Calculated properties

tetragonal Bi2 Fe1 Pd1 Ti2 (I-42d, #122) by DFT-r2SCAN -> Ti-projected spin moment magnitude from a calculation with spin-orbit coupling 0.81 μ_B, Fe-projected spin moment magnitude from a calculation with spin-orbit coupling 1.98 μ_B
tetragonal Ag3 Au1 (I4/mmm, #139) by DFT-r2SCAN -> free-carrier plasma energy without interband screening 8.50 eV, lowest principal unscreened plasma frequency 8.44 eV, −ε′/ε″ (633 nm) 8.3, solar absorptance at zero transmittance 11 %, luminous transmittance of a 10 nm thick film 60 %, bandwidth of hyperbolic dispersion 0.00 eV
cubic Pd1 Sb1 Te1 (P2_13, #198) by DFT-r2SCAN -> ε_2 at 0.5 eV excluding the intraband (Drude) term 68, ε_2 at 0.75 eV excluding the intraband (Drude) term 33, ε_2 at 1 eV excluding the intraband (Drude) term 25, ε_2 at 1.25 eV excluding the intraband (Drude) term 26, ε_2 at 1.5 eV excluding the intraband (Drude) term 24, ε_2 at 2 eV excluding the intraband (Drude) term 21
trigonal Ag1 Br9 Cs3 Mn2 (P-3m1, #164) by r2SCAN+U+rVV10 -> ΔH_f -1.44 eV per atom
monoclinic Co2 O9 Rh1 Sr3 (C2, #5) by r2SCAN+U -> energy above the convex hull 20 meV/atom, crystallographic density D_x 5.81 g/cm³
tetragonal Cs5 H1 I4 (I4, #79) by r2SCAN+rVV10 -> VB1–VB2 splitting 1.20 eV
triclinic C7H7IN2O3 (P-1, #2) by r2SCAN+rVV10 -> m_h* at 4° from [101] 1.5 mₑ, hole effective mass m_h* at 23° from the b* axis 11 mₑ, m_h* at 12° from [1−1−1] 18 mₑ
orthorhombic As1 Cl2 Na5 S4 (Amm2, #38) by r2SCAN+rVV10 shifted to the HSE06 gap -> threshold energy for direct absorption of 1 per micrometer 3.73 eV, calculated absorption onset relative to the band gap 0.51 eV, threshold energy for direct absorption of 10 per micrometer 4.34 eV, linear absorption coefficient (direct transitions, 589 nm) 0.00 per μm, theoretical maximum power conversion efficiency of a 0.5 μm thick solar cell from direct absorption 0.8 %